* Si(111), with one H on each top Si atom, then modified (added H: 5.2 per nm²), recoil ejection of H from the surface, kick along the outward normal to the H atom, which has 1 H-Si bond to the surface and is outermost, 1.15 nm² cell at 0 K: r2SCAN molecular dynamics (remark: not checked against measurements) estimated outward kinetic energy of the ejected H atom after a recoil of 4.29 eV 0.00 eV, estimated outward kinetic energy of the ejected H atom after a recoil of 4.526 eV 0.16 eV, estimated outward kinetic energy of the ejected H atom after a recoil of 5.651 eV 1.44 eV